DFT results

## gas-phase dissociative electron attachment e⁻ + BF3(PMe3) → BF3⁻ + PMe3
r²SCAN-D4//ωB97X-D3(BJ) results
remark: not checked against measurements
thermochemical threshold energy at 0 K: 1.16 eV

## gas-phase dissociative ionization e⁻ + PH2(OtBu) → PH2⁺ + OtBu + 2 e⁻
CCSD(T)//ωB97X-D3(BJ) results
remark: not checked against measurements
thermochemical threshold energy at 0 K: 13.17 eV

## the gas-phase dissociative ionization e⁻ + MoF2Cl4 → MoFCl4⁺ + F + 2 e⁻
PBE0-D3(BJ)//ωB97X-D3(BJ) results
remark: not checked against measurements
thermochemical threshold energy at 0 K: 12.10 eV

## gas-phase dissociative ionization e⁻ + GaMe(NMe2) → Ga(NMe2)⁺ + CH3 + 2 e⁻
CCSD(T)//ωB97X-D3(BJ) results
remark: not checked against measurements
thermochemical threshold energy at 0 K: 8.62 eV

## electron-impact dissociative attachment of OsO₃ gas forming OsO₂ and O⁻
B2GP-PLYP-D3(BJ)//ωB97X-D3(BJ) results
remark: not checked against measurements
thermochemical threshold energy at 0 K: 5.02 eV

## gas-phase electron–SnFI₃ collision process yielding the SnI₃⁺ fragment ion, a neutral F atom and 2 free electrons
r²SCAN-D4//ωB97X-D3(BJ) results
remark: not checked against measurements
thermochemical threshold energy at 0 K: 12.16 eV

## H⁺ + N + 2e⁻ channel in the electron ionization of gas-phase NH
r²SCAN-D4//ωB97X-D3(BJ) results
remark: not checked against measurements
thermochemical threshold energy at 0 K: 17.03 eV

## dissociative attachment process e + TeOCl → O + TeCl⁻ in the gas phase
CCSD(T)//ωB97X-D3(BJ) results
remark: not checked against measurements
thermochemical threshold energy at 0 K: 1.31 eV

## the gas-phase dissociative ionization e⁻ + BF3(NH3) → BF2(NH3)⁺ + F + 2 e⁻
B2GP-PLYP-D3(BJ)//ωB97X-D3(BJ) results
remark: not checked against measurements; a structure keeps a stray imaginary mode
thermochemical threshold energy at 0 K: 12.65 eV

## gas-phase dissociative electron attachment e⁻ + InMe(SH) → In(SH) + CH3⁻
PBE0-D3(BJ)//ωB97X-D3(BJ) results
remark: not checked against measurements
thermochemical threshold energy at 0 K: 0.93 eV

## the gas-phase dissociative electron attachment e⁻ + PdF2 → PdF + F⁻
CCSD(T)//ωB97X-D3(BJ) results
remark: not checked against measurements; a ground state's spin is unsure
thermochemical threshold energy at 0 K: -0.29 eV

## gas-phase dissociative ionization e⁻ + SiHEt3 → SiHEt2⁺ + C2H5 + 2 e⁻
r²SCAN-D4//ωB97X-D3(BJ) results
remark: not checked against measurements
thermochemical threshold energy at 0 K: 9.94 eV

## gas-phase dissociative ionization e⁻ + AlMe2(OCH2CF3) → AlMe(OCH2CF3) + CH3⁺ + 2 e⁻
ωB97M-V//ωB97X-D3(BJ) results
remark: not checked against measurements
thermochemical threshold energy at 0 K: 13.40 eV

## gas-phase dissociative electron attachment e⁻ + TaEtCl3 → TaEtCl2 + Cl⁻
B2GP-PLYP-D3(BJ)//ωB97X-D3(BJ) results
remark: not checked against measurements; a ground state's spin is unsure
thermochemical threshold energy at 0 K: 1.23 eV

## the gas-phase dissociative ionization e⁻ + InH2(iPr) → InH2 + iPr⁺ + 2 e⁻
CCSD(T)//ωB97X-D3(BJ) results
remark: not checked against measurements
thermochemical threshold energy at 0 K: 9.77 eV

## the gas-phase dissociative electron attachment e⁻ + TiH4 → TiH3⁻ + H
B2GP-PLYP-D3(BJ)//ωB97X-D3(BJ) results
remark: not checked against measurements
thermochemical threshold energy at 0 K: 1.18 eV

## gas-phase electron–FeCl₂(CO)₂ collision process yielding the FeCl(CO)₂⁺ fragment ion, a neutral Cl atom and 2 free electrons
B2GP-PLYP-D3(BJ)//ωB97X-D3(BJ) results
remark: not checked against measurements
thermochemical threshold energy at 0 K: 11.08 eV

## process MoOBr₃(g) + e⁻ → MoOBr₂(g) + Br⁺(g) + 2e⁻
PBE0-D3(BJ)//ωB97X-D3(BJ) results
remark: not checked against measurements
thermochemical threshold energy at 0 K: 14.53 eV

## gas-phase electron–Zr(O)H₂ collision process yielding the Zr(O)H⁺ fragment ion, a neutral H atom and 2 free electrons
B2GP-PLYP-D3(BJ)//ωB97X-D3(BJ) results
remark: not checked against measurements
thermochemical threshold energy at 0 K: 9.85 eV

## process RuH(PF₃)₃(g) + e⁻ → Ru(PF₃)₃(g) + H⁺(g) + 2e⁻
ωB97M-V//ωB97X-D3(BJ) results
remark: not checked against measurements; a ground state's spin is unsure
thermochemical threshold energy at 0 K: 16.30 eV

## gas-phase dissociative ionization e⁻ + Sn(OMe)2 → Sn(OMe)⁺ + OCH3 + 2 e⁻
PBE0-D3(BJ)//ωB97X-D3(BJ) results
remark: not checked against measurements
thermochemical threshold energy at 0 K: 9.79 eV

## gas-phase ion-pair formation e⁻ + AlMe(OSiMe3) → AlMe⁺ + OSiMe3⁻ + e⁻
r²SCAN-D4//ωB97X-D3(BJ) results
remark: not checked against measurements
thermochemical threshold energy at 0 K: 9.14 eV

## gas-phase dissociative electron attachment e⁻ + MoO(acac)2 → MoO(acac)⁻ + acac, acac: acetylacetonato
ωB97M-V//ωB97X-D3(BJ) results
remark: not checked against measurements; spin-contaminated
thermochemical threshold energy at 0 K: 3.47 eV

## process e⁻ + NHBr → NBr⁻ + H (DEA, gas phase, product anion as loosely associated fragments)
PBE0-D3(BJ)//ωB97X-D3(BJ) results
remark: not checked against measurements
thermochemical threshold energy at 0 K: 2.25 eV

## ionizing electron–Pt(CO)₂(NH₃) collision producing Pt(CO)₂ + NH₃⁺ + 2e in the gas phase
ωB97M-V//ωB97X-D3(BJ) results
remark: not checked against measurements
thermochemical threshold energy at 0 K: 10.57 eV

## gas-phase dissociative electron attachment e⁻ + CuH(hfac) → Cu(hfac)⁻ + H, hfac: hexafluoroacetylacetonato
ωB97M-V//ωB97X-D3(BJ) results
remark: not checked against measurements; the double hybrid and the other functionals disagree
thermochemical threshold energy at 0 K: 0.22 eV

## the gas-phase dissociative ionization e⁻ + 4-NCC6H4NH2 → C7H4N (SMILES N#Cc1cc[c]cc1) + NH2⁺ + 2 e⁻, parent molecule: 4-aminobenzonitrile
r²SCAN-D4//ωB97X-D3(BJ) results
thermochemical threshold energy at 0 K: 15.39 eV

## gas-phase dissociative electron attachment e⁻ + Mo(EtCp)(CO)2 → Mo(CO)2⁻ + EtCp
PBE0-D3(BJ)//ωB97X-D3(BJ) results
remark: not checked against measurements
thermochemical threshold energy at 0 K: 3.04 eV

## process SnFI₂(g) + e⁻ → SnFI(g) + I⁺(g) + 2e⁻
PBE0-D3(BJ)//ωB97X-D3(BJ) results
remark: not checked against measurements
thermochemical threshold energy at 0 K: 11.32 eV

## dissociative attachment process e + BCl₂(NCO) → Cl + BCl(NCO)⁻ in the gas phase
B2GP-PLYP-D3(BJ)//ωB97X-D3(BJ) results
remark: not checked against measurements
thermochemical threshold energy at 0 K: 3.82 eV

## gas-phase ion-pair formation e⁻ + GeMe3(dmae) → GeMe3⁻ + dmae⁺ (rearranged) + e⁻, dmae: 2-dimethylaminoethoxo
r²SCAN-D4//ωB97X-D3(BJ) results
remark: not checked against measurements
thermochemical threshold energy at 0 K: 7.66 eV

## dissociative attachment process e + InOCl → Cl + InO⁻ in the gas phase
PBE0-D3(BJ)//ωB97X-D3(BJ) results
remark: not checked against measurements
thermochemical threshold energy at 0 K: 1.08 eV